CuZn2AlS4 [I-42m], (101) surface
functional: RPBE
remark: on (101), with the saddle 0.16 eV below the gas
DFT-RPBE H2O dissociation barrier starting from the gas-phase molecule: 0.00 eV

Rb2HgSe2 [C2/m]
functional: r2SCAN+rVV10
volumetric mass density: 4.44 g/cm^3
energy above the convex hull of competing phases: 26 meV atom⁻¹
atomization energy per atom: 2.54 eV per atom

Ag2Ta4O11 [R-3c]
functional: r2SCAN+rVV10
modulus of rigidity: 55 GPa
E-modulus: 152 GPa

TlBa2F7 [P212121]
functional: r²SCAN
modulus of rigidity: 27 GPa
E-modulus: 70 GPa

Y2Pt4GaPb [P-3m1]
functional: PBEsol
bulk elastic modulus: 136 GPa

SnO2 [Pbcn], (011) surface
functional: r2SCAN+rVV10
surface energy per unit area: 1.79 J m⁻²

V2SiO4 [Pnma], neutral Si vacancy (Vac_Si)
functional: r²SCAN
change in total supercell magnetisation on introducing a vacancy: 2 μ_B

Na2SrBi3ReO13 [P-3]
functional: vdW-DF-cx
magnetic moment: 0.00 μB per atom

La3Ru [Pnma], (001) surface
functional: r²SCAN
surface energy per unit area: 0.81 J m⁻²

La47Ni15ZnC [Cm]
functional: r²SCAN
ΔEf: -0.15 eV per atom

Sm6Ge2RuS14 [P3]
functional: r²SCAN
atomic volume: 21.9 Å³/atom

Ni3ZnGa2 [P-3m1]
functional: r²SCAN
calculated band-gap energy: 0.00 eV

Ca2CdO3 [C2/m]
functional: r²SCAN
modulus of rigidity: 67 GPa
E-modulus: 171 GPa

InGaTeO6 [P321], (11-21) surface
functional: r²SCAN
remark: may be polar
surface energy per unit area: 1.52 J m⁻²

Sr2CaTi3O9 [P4/mmm]
functional: r²SCAN
magnetic moment: 0.00 μB per atom

NaHgZn2InTe5 [P2_12_12_1], face: (1 1 1)
functional: r2SCAN+rVV10
surface energy weighted by Wulff facet area fractions: 0.38 J m⁻²
Wulff area fraction of the main facet family: 18 %
flatness of the equilibrium crystal shape: 1.19
particle elongation (Gibbs–Wulff construction): 1.01
equilibrium crystal shape (ECS) sphericity Ψ: 0.95
formation energy of a 5 nm nanoparticle: -0.414 eV per atom

OsSeS [Pca21]
functional: HSEsol
atomic volume: 15.7 Å³/atom

Ag2CuTaS4 [P-42m]
functional: HSE06
calculated band-gap energy: 2.81 eV

Cd3S2Cl2 [R-3m]
functional: G₀W₀@r2SCAN
one-shot GW band gap: 2.67 eV

NbAs [I4_1md]
functional: r2SCAN+rVV10
volumetric mass density: 7.99 g/cm^3
energy above the convex hull of competing phases: -118 meV atom⁻¹
atomization energy per atom: 5.73 eV per atom
DOS at EF: 0.06 per eV per atom
experimental value: density 7.93 g/cm³ (tetragonal)

Mo6Os7Ir2N3 [P-62m]
functional: r²SCAN
atomic volume: 12.9 Å³/atom

Hf2TaC3 [I4/mmm], (001) surface
functional: r²SCAN
surface energy per unit area: 1.81 J m⁻²

CsRbSm2S4 [Pmma]
functional: r²SCAN
volumetric mass density: 4.53 g/cm^3

Cs2TlVSe4 [Fddd]
functional: HSE06
calculated direct band gap: 2.50 eV
calculated SOC-corrected band gap: 2.46 eV